At the optB86b-vdW level, a bilayer of ZrSSe (S-Zr-Se from the bottom) on HfSe2 midway between AbC AbC and AbC BcA stacking (sites lettered from the bottom, anions in capitals, strained to a common lattice) (remark: not checked against measurements) shows an electrostatic potential difference (vacuum above minus vacuum below) of -77.4 mV.

According to rev-vdW-DF2, an antiparallel bilayer of CdI2-type ZnBr2 on SnSe2 midway between AbC AcB and AbC BaC stacking (sites lettered from the bottom, anions in capitals, strained to a common lattice) (remark: not checked against measurements) has an electrostatic potential difference (vacuum above minus vacuum below) of 101.7 mV.

At the rev-vdW-DF2 level, R-type (parallel) bilayer GaSe with the stacking sequence AbbA BccB (biaxial strain of +4%, stacking sequence read from the bottom up, capital letters denote anions) (remark: not checked against measurements) shows an electrostatic potential difference (vacuum above minus vacuum below) of -12.6 mV, an interlayer shear mode frequency in the rigid-layer approximation of 14.6 cm^-1, a rigid-layer breathing mode frequency of 25.6 cm^-1 and a difference in mean electrostatic potential at the atomic sites (upper layer minus lower) of -15.0 mV.

According to optB86b-vdW, a bilayer of PtSSe (Se-Pt-S from the bottom) on H-MoTe2 in AbA CbA stacking (sites lettered from the bottom, anions in capitals, strained to a common lattice) (remark: not checked against measurements) has an electrostatic potential difference (vacuum above minus vacuum below) of -882.4 mV, an interlayer shear mode frequency in the rigid-layer approximation of 12.8 cm^-1 and a rigid-layer breathing mode frequency of 21.8 cm^-1.